Simulation summary

According to r2SCAN on HSE06 geometries, a N interstitial paired with a N interstitial in 4H-silicon carbide (P6_3mc) (4H polytype, charge -1, spin 1/2, about C1 symmetry, nucleus: Si with 4 C at 1.84 to 1.89 Å, 2.52 Å from the atom with the most spin) (remark: this charge is never the stable one; the isotropic part lacks core polarization) has an isotropic hyperfine constant a(²⁹Si) of -98.4 MHz and a ²⁹Si anisotropic hyperfine parameter b (with A∥ = a + 2b) of -9.13 MHz.
According to PBEsol on HSE06 geometries, Ag on Si's site next to interstitial H in diamond cubic Si (Fd-3m) (charge -1, spin 1/2, about Cs symmetry, nucleus: Si with 4 Si at 2.35 to 2.36 Å, 3.8 Å from the atom with the most spin, mean of 2 alike, the lower in axial coupling's size of 2 such) (remark: not fully relaxed; the isotropic part lacks core polarization) has an isotropic hyperfine constant a(²⁹Si) of -12.6 MHz and a ²⁹Si anisotropic hyperfine parameter b (with A∥ = a + 2b) of -1.93 MHz.
At the r2SCAN on HSE06 geometries level, P on Si's site next to a vacancy of Si in alpha-quartz SiO2 (P3221) (charge 0, spin 1/2, about C1 symmetry, nucleus: Si with 4 O at 1.60 to 1.62 Å, 3.59 Å from the atom with the most spin) (remark: the isotropic part lacks core polarization) shows an isotropic hyperfine constant a(²⁹Si) of -0.17 MHz and a ²⁹Si anisotropic hyperfine parameter b (with A∥ = a + 2b) of -0.29 MHz.
At the HSE level, Fe replacing Si in β-silicon nitride (charge -1, spin 5/2, about Cs symmetry, nucleus: Si with 4 N at 1.68 to 1.75 Å, 3.01 Å from the atom with the most spin, mean of 3 alike) (remark: the isotropic part lacks core polarization) shows an isotropic hyperfine constant a(²⁹Si) of -2.33 MHz and a ²⁹Si anisotropic hyperfine parameter b (with A∥ = a + 2b) of -0.53 MHz.